Computed values

Crystal	Space group	System	Theory	Result	observed
Mg3O5Se	P-1	-	r2SCAN+rVV10	cell volume per atom 11 Å^3/atom	-
Mn2Sr5O9	C2/m	-	r2SCAN+U	maximum on-site magnetic moment 2.56 μ_B; saturation magnetization 0.00 T; energy of the lowest non-ferromagnetic order relative to the ferromagnetic state -37.3 meV per magnetic atom	-
Ga7Pt4	Fd-3m	-	r²SCAN	magnetization M 0.0 μ_B/atom	-
VO	Pbcm	-	HSE	maximum on-site magnetic moment 2.12 μ_B; saturation magnetization 0.00 T; energy of the lowest non-ferromagnetic order relative to the ferromagnetic state -462 meV per magnetic atom	-
TiCaSrGeO6	Pc	-	r²SCAN	cell volume per atom 11 Å^3/atom	-
iron(III) selenide (Fe2Se3)	C2/c	-	r²SCAN	bulk modulus K 20 GPa	-
cobalt(II) sulfide (CoS)	P42/mnm	-	r²SCAN	bulk modulus K 51 GPa	-
AuPtAgO2	P3m1	-	r²SCAN	cell volume per atom 15 Å^3/atom	-
BiLi2IO5	P1	-	r²SCAN	magnetization M 0.0 μ_B/atom	-
Al5Ga3Fe2	P4/nmm	-	r²SCAN	formation energy from the elements -0.1 eV atom⁻¹	-
Sr4SiSe2	I-42d	-	r²SCAN	formation energy from the elements -1.5 eV atom⁻¹	-
boron trifluoride (BF3)	P21/c	-	GW (G0W0 from r2SCAN)	calculated band gap Eg 14.5 eV	-
Mo3Mn	Pm-3n	(100) surface	r²SCAN	E_vac − EF 4.2 eV	-
Sc2SeS2	C2/c	-	r2SCAN+rVV10	bulk modulus K 84 GPa	-
WHgI6	P-1	-	HSE06+D3	calculated minimum vertical gap between the valence and conduction bands 1.49 eV; calculated density 6.38 g cm⁻³	-
Bi2PoTe2	C2/m	-	r2SCAN+rVV10	calculated density 8.25 g cm⁻³; decomposition energy ΔEd (compound minus competing phases) -2 meV/atom; cohesive energy of the solid 2.75 eV atom⁻¹	-
VSI	C2/m	-	r2SCAN+rVV10	calculated density 4.74 g cm⁻³; cohesive energy of the solid 4.14 eV atom⁻¹	-
Al2O3	Pna21	(120) surface	r²SCAN	surface energy per unit area 1.9 J/m2	Al2O3 (phase not stated): mean surface energy = 0.905 J/m² (polycrystal)
GaScSb2	P-6m2	-	r2SCAN+rVV10	cell volume per atom 26 Å^3/atom	-
IrTiBaO6	P312	-	r²SCAN	cell volume per atom 15 Å^3/atom	-
RuTiTeO7	Pmn21	-	r2SCAN+rVV10	calculated density 5.14 g cm⁻³; decomposition energy ΔEd (compound minus competing phases) 189 meV/atom; cohesive energy of the solid 5.01 eV atom⁻¹; DOS at the Fermi level 0.11 per eV per atom	-
CuYSm2O5	P-6m2	-	r²SCAN	calculated density 6.08 g cm⁻³	-
BiFe3Ta3Sb2	P3m1	-	r²SCAN	modulus of rigidity 89 GPa; E 230 GPa	-
TiGaSbO6	P21212	-	r2SCAN+rVV10	cell volume per atom 11 Å^3/atom	-